DFT results

Compound	Space group	System	Method	Remark	Result
monoclinic As2Se3	P21/c	Ir on As's site, on the 4e site with 3 Se neighbours at a mean 2.43 Å	DD-RSH-CAM	a lower state may be missing; a charge may not be stable; a further charge may be stable	most positive stable charge 2 e; lowest stable charge state -3 e
Ga7AlAs8	F-43m	Ti on Ga's site, an ordered alloy, on the 24g site with 4 As neighbours at a mean 2.46 Å	HSE06	this method missed its lab check	most positive stable charge 1 e; lowest stable charge state -1 e
ceria (CeO$_{2}$)	Fm-3m	Sr at the Ce position	r²SCAN with HSE06 band edges	a charge may not be stable; a further charge may be stable	most positive stable charge 2 e
HfZrO4	P-1	Re on Hf's site, an ordered alloy	r²SCAN with HSE06 band edges	a further charge may be stable	most positive stable charge 3 e; lowest stable charge state -3 e
ordered Mg$_{0.5}$Zn$_{0.5}$Se	P-4m2	interstitial Na atom, ordered phase of the alloy	HSE06	a lower state may be missing; this method missed its lab check	most positive stable charge 1 e; lowest stable charge state 0.00 e
zinc-blende BP	F-43m	Ca on B's site	HSE06	not checked against measurements	most positive stable charge 1 e; lowest stable charge state -1 e
InAl3As4	P-43m	Ru on In's site, an ordered alloy	r²SCAN with HSE06 band edges	-	most positive stable charge 1 e
tetragonal perovskite barium titanate	-	Ir at the Ti position	DD-RSH-CAM	the perfect host is probably unstable at 0 K; a further charge may be stable	most positive stable charge 3 e; lowest stable charge state -1 e